{"formula": "LiHNb2O6", "sg": "R3", "case": "pressurized to 1.5 GPa", "xc": "WC", "average volume per atom [Å3/atom]": 9.6}
{"formula": "MgCdTe2", "sg": "P4/mmm", "case": "-1.5% uniaxial strain along [001], other dimensions held", "xc": "GGA-PBEsol", "lowest zone-centre optic mode frequency (negative when imaginary) [cm^-1]": 26.14}
{"formula": "MnFePd3Ni3", "sg": "Pmm2", "case": "+2.4% [001] uniaxial strain", "xc": "PET-OMat-S (machine-learned potential)", "average volume per atom [Å3/atom]": 13.2}
{"formula": "FePd2Pt", "sg": "Pmmm", "case": "+1.6% [010] uniaxial strain", "xc": "SevenNet-l3i5 (machine-learned potential)", "strain energy per atom [meV per atom]": 1.935, "uniaxial normal stress (compression negative) [GPa]": 2.669}
{"formula": "3C-SiC", "sg": "F-43m", "case": "+1.2% [110] uniaxial strain", "xc": "GGA-PBEsol", "calculated E_gap [eV]": 1.13, "experiment": "unstrained SiC (β (cubic, 3C), F-43m): band gap = 2.3 eV"}
{"formula": "Na2LiNi3O6", "sg": "P-1", "case": "-1.5% isotropic strain within the (010) plane", "xc": "PET-OMat-S (machine-learned potential)", "strain energy per atom [meV per atom]": 2.823, "mean in-plane stress σ_∥ (positive = tensile) [GPa]": -3.157}
{"formula": "FeCoPtNi", "sg": "Pmmm", "xc": "GGA-PBEsol", "average volume per atom [Å3/atom]": 12.0}
{"formula": "Ag2PbO2", "sg": "C2/c", "case": "-1.5% isotropic strain within the (001) plane", "xc": "GGA-PBE", "strain energy per atom [meV per atom]": 1.331, "mean in-plane stress σ_∥ (positive = tensile) [GPa]": -0.627}